Calculated properties

At the DFT (PBE) level, the (001) facet of HfZrO4 (HZO) (P21/c, No. 14) (thickness t = 10.8 Å) shows an ionization potential (IP) of 6.5 eV.
According to DFT (PBEsol), Cd5S2Se2Te (I-4m2, No. 119) has an elastic constant C13 of 47.09 GPa, an elastic constant C33 of 62.53 GPa, an elastic constant C44 of 22.37 GPa, a VRH Poisson's ratio of 0.366, a polycrystalline longitudinal sound velocity of 3.699 km s⁻¹ and a transverse wave speed c_T in a polycrystalline solid of 1.702 km s⁻¹.
At the optB88-vdW level, a neutral vacant Br site (VBr) (site 2 of 3) in Ta2Br5Cl3 (Cm, No. 8) (30 atoms per supercell) shows a total magnetic moment per cell of 0.997 μB and a largest on-site spin moment of 0.322 μB.
According to LDA (VWN), CoAgSi2 (Pmc21) has an electronic DOS in a window of about ±0.4 eV centered on the Fermi energy of 0.382 states/eV per atom.
According to DFT (PBEsol), a neutral Ga-on-P antisite (next to 1 Al and 3 Ga) in InGaAlP3 (P3m1) (24-atom cell, from the pure elements) (remark: doubtful: it includes the strain energy of another functional's geometry) has a formation energy E_f of 2.3 eV.
According to EAM (force field), a (11-20)-oriented CoFe surface (P-6m2, No. 187) (thickness t = 3.6 Å) has a surface energy γ of 2.0 J m-2.
According to LAK, a (100)-oriented AlB2N3 surface (Imm2, No. 44) (thickness t = 5.5 Å) has an ionization potential (IP) of 6.0 eV.
According to r2SCAN meta-GGA, a (110)-oriented rocksalt zirconium nitride surface (Fm-3m, No. 225) (thickness t = 19.3 Å) has a WF of 2.8 eV. In the lab, ZrN (Fm-3m) shows a work function of 3.9 eV.